{"compound": "AlH2(CH3) on Al/Ir-terminated IrAl(110)", "method": "RPBE//rev-vdW-DF2", "remark": "the same calculation in rev-vdW-DF2 missed its lab check on binding energies; a bond is so stretched that an adsorbate may be little more than its pieces", "ΔG of adsorption at 200 °C and a pressure of 10 Pa, harmonic adsorbate model [eV]": -2.01, "ΔG of adsorption at 300 °C and a pressure of 10 Pa, harmonic adsorbate model [eV]": -1.76, "ΔG of adsorption at 400 °C and a pressure of 10 Pa, harmonic adsorbate model [eV]": -1.52}
{"compound": "Al(acac)Cl2 adsorbed on Al/Rh-terminated RhAl(110)", "system": "acac: acetylacetonate", "method": "r2SCAN+rVV10//rev-vdW-DF2", "remark": "the same calculation in rev-vdW-DF2 missed its lab check on binding energies", "ΔG of adsorption at 200 °C and a pressure of 10 Pa, harmonic adsorbate model [eV]": -0.37, "ΔG of adsorption at 300 °C and a pressure of 10 Pa, harmonic adsorbate model [eV]": -0.04, "ΔG of adsorption at 400 °C and a pressure of 10 Pa, harmonic adsorbate model [eV]": 0.29}